First-principles data

gadolinium-doped tetragonal Hf0.5Zr0.5O2 (space group P42/nmc) with Gd on 12.5% of its cation sites and compensating vacancies on 3.12% of its O sites, cell and ions relaxed to zero stress, single Hf14Zr14Gd4O62 SQS cell by DFT-HSE06 (remark: not checked against measurements; the tetragonal cell is distorted, and is tetragonal only on average; nearer to cubic than to tetragonal) → orientationally averaged ε∞ 4.50
BO* on Ru(10-15) by rev-vdW-DF2 → minimum adsorbate–surface B–Ru distance 2.17 Å, minimum adsorbate–surface O–Ru distance 2.21 Å, d_B–O of the adsorbed species 1.35 Å
a-Si3N4 surface bearing 4.3 NH2 groups and 4.3 NH groups per nm², reaction N-H* + Hf(NMe2)4 → N-Hf(NMe2)3* + HNMe2 (Hf(NMe2)4 = tetrakis(dimethylamido)hafnium) at a full inhibitor layer of HCOOH (bound by HCOOH + NH2* → CHO2* + NH3; 4.3 per nm²), 1.16 nm² supercell by r²SCAN+rVV10 (remark: not checked against measurements; an unconfirmed saddle; its edge-sharing tetrahedra may be unusually reactive; one patch of a glass that a learned potential made; the slab has a lower form) → apparent activation energy relative to the separated reactants -0.38 eV, barrier height measured from the adsorbed state 0.65 eV, ΔETS = ETS(with inhibitor) − ETS(without inhibitor), best site on each surface 0.53 eV
hydroxylated monoclinic HfO2(-111) surface (2.3 terminal OH/nm², 2.3 bridging OH/nm²), C atom (bonded to 2 H, O and C) of intact adsorbed EtOH, at a coverage of 0.76/nm² by PBEsol ΔSCF on r²SCAN+rVV10 geometries (remark: not checked against measurements) → core-level C 1s binding-energy shift (relative to C bonded to 2 H, O and C in gaseous EtOH) -0.90 eV
Si(001)-(2×1) with SB steps having rebonded edges and H passivation away from the reaction site, reaction Si3H8(g) → Si2H5* + SiH3* (dissociative adsorption) at the two atoms of the upper terrace's last dimer (bare Si and bare Si), 4.73 nm² surface cell by RPBE//r²SCAN+rVV10 (remark: not checked against measurements) → pre-reaction adsorption energy, negative when bound 0.34 eV, energy of the product relative to the separated reactants -1.73 eV
bare Cu(111) surface, surface Cu atom (bonded to H and 9 Cu; level with the adsorbate-free surface's top heavy atom; one of 3 alike) beside reacted Ge2H6 (split into Ge2H5 (on Cu) and H (on Cu)), at a coverage of 1.14/nm² by r²SCAN+rVV10 (remark: other products may be lower) → Cu–H bond length 1.71 Å, shortest Cu–Cu bond length 2.49 Å, d_max(Cu–Cu) 2.57 Å
CH3Cl on Ni/Si-terminated NiSi(111) by rev-vdW-DF2 → ZPE change on adsorption 0.02 eV, Bader charge on the adsorbate (net) 0.02 e, ΔWF on adsorption, 1.16 nm² per adsorbate -0.54 eV, largest harmonic frequency of the adsorbed species 3084 1/cm
tetragonal CuAl2 [I4/mcm], W incorporated on the Al sublattice (W_Al) by RPBE + defect scattering theory (remark: not checked against measurements) → direction-averaged residual resistivity per atomic percent in the dilute limit 16.1 μΩ cm per at.%
cubic Nb [Im-3m], 1/2[1-11](110) slip, in-plane biaxial strain of −2% (negative = compressive) by DFT-r2SCAN → Burgers vector magnitude of the slip 2.804 Å
dissociation of adsorbed SiCl(CH3)3 into adsorbed Si(CH3)3 and Cl on Co(0001) by harmonic transition-state theory on optB88-vdW//rev-vdW-DF2 (remark: the same calculation in rev-vdW-DF2 missed its lab check on barriers) → log₁₀ of the forward rate constant kf (s⁻¹) at 200 °C 4.7, log₁₀ of the forward rate constant kf (s⁻¹) at 300 °C 5.9, log₁₀ of the forward rate constant kf (s⁻¹) at 400 °C 6.8, log10 of the reverse rate coefficient in s⁻¹ per surface site at 300 °C, for unit coverages of the reacting species 0.1, log10 of the reactive sticking coefficient at 300 °C -4.6
the gas-phase ligand exchange RhF6 + Al(CH3)3 → Rh(CH3)F5 + Al(CH3)2F by transition-state theory with Eckart tunneling on r²SCAN-D4//ωB97X-D3(BJ) (remark: not checked against measurements; in ωB97M-V at 300 °C it's limited by collisions, so only an upper bound; one step's saddle wasn't found in DFT; overstated, as the saddle lies below the reactants; the pair may be trapped as a complex) → log10 rate constant (cm3 molecule-1 s-1, 100 °C, high-P limit) -9.5, log10 rate constant (cm3 molecule-1 s-1, 200 °C, high-P limit) -9.5, log10 rate constant (cm3 molecule-1 s-1, 300 °C, high-P limit) -9.4, log10 rate constant (cm3 molecule-1 s-1, 400 °C, high-P limit) -9.4
cubic CoSi2 [Fm-3m], freestanding 1.2-nm-diameter nanowire oriented along the [100] direction, 48-atom Co16Si32 repeat unit by RPBE on rescaled r²SCAN geometries (remark: not checked against measurements) → energy ΔE above the bulk crystalline phase (T = 0 K) 0.458 eV/atom, excess energy normalized by the nominal surface area at 0 K 1.71 J/m2